Crystal & Case & Theory & Remark & Sm solution energy with bixbyite Sm$_2$O$_3$ as source and monoclinic ZrO$_2$ as sink [eV per Sm] & Dopant-induced shift in the vacuum-level step ΔE$_{vac}$ (dopant side minus far side) [eV] \\
\hline
a free-standing (-111) film of 6 cation layers cut from monoclinic (P21/c) ZrO2 & bare, doped with 2 Sm for Zr and 1 O vacancy per 44 Å² cell, dopants in the outermost cation layer & r²SCAN+rVV10 & not checked against measurements & -0.425 & -1.17 \\